Within OFR2, a neutral Zr interstitial in Y2ZrP3 [I4/mmm] (30 atoms per supercell, pure elements as reference) (remark: doubtful: it includes the strain energy of another functional's geometry) is found to have an energy of formation of 3.11 eV. Within HISS, a (010)-oriented surface of Sc5PS4 [Immm] (film thickness 10.3 Å) is found to have a workfunction of 2.53 eV. Within HSEsol, Ni2Sn2Sb [P21/m] is found to have a D(E) averaged from about 0.2 eV below to about 0.2 eV above EF of 0.318 states/eV per atom. Within PET-MAD-S 1.6+D3(BJ) (machine-learned potential), KInP [P-1] is found to have a V/N of 28.4 Å³ per atom.